SevenNet-0 (machine-learned potential) run on V-Ru-Fe compound V5Ru2Fe in I4/mmm, (100) surface, film 8.3 angstroms in thickness finished: surface energy γ = 2.42 J m⁻²
DFT-PBEsol run on La6Co2N in C2/m, (110) surface, 14.9 Å film finished: surface energy γ = 0.72 J m⁻²
r2SCAN+SOC run on Pd-Au-In compound PdAuIn2 in P4/mmm, (110) surface, film 4.7 angstroms in thickness (remark: doubtful: it includes the strain energy of another functional's geometry) finished: surface energy γ = 0.58 J m⁻²
DFT-r2SCAN run on calcium ruthenium oxide (CaRu2O6) in P-31m, (11-20) surface, film 5.2 angstroms in thickness finished: surface energy γ = 0.73 J m⁻²
MS-B86bl run on Ba-La compound BaLa3 in R-3m, (11-20) surface, film 11.2 angstroms in thickness (remark: doubtful: it includes the strain energy of another functional's geometry) finished: surface energy γ = 0.57 J m⁻²
N12 run on rhodium zinc silicide (Rh5Zn4Si) in P4/mmm, (101) surface, film 11.6 angstroms in thickness (remark: doubtful: it includes the strain energy of another functional's geometry) finished: surface energy γ = 2.20 J m⁻²
vdW-DF-C09 run on MoInO4 in Cmmm, (010) surface, 10.2 Å film (remark: doubtful: it includes the strain energy of another functional's geometry) finished: surface energy γ = 0.87 J m⁻²
MACE-MPA-0 (machine-learned potential) run on KYTe2 in R-3m, (10-10) surface, 12.8 Å film finished: surface energy γ = 0.81 J m⁻²
BEEF-vdW run on Mn-Co-Al compound Mn2CoAl in P4mm, (110) surface, film 6.0 angstroms in thickness (remark: doubtful: it includes the strain energy of another functional's geometry) finished: surface energy γ = 1.85 J m⁻²
DFT-HSE06 run on Mo-Cr compound Mo4Cr in I4/m, (110) surface, film 9.7 angstroms in thickness (remark: doubtful: it includes the strain energy of another functional's geometry) finished: surface energy γ = 3.57 J m⁻²
DFT-PBEsol run on Ag4Cu in Pmmm, (110) surface, 9.1 Å film finished: surface energy γ = 1.09 J m⁻²
DFT-PBEsol run on chromium palladium arsenide (CrPdAs) in Pnma, (001) surface, film 3.8 angstroms in thickness finished: surface energy γ = 1.37 J m⁻²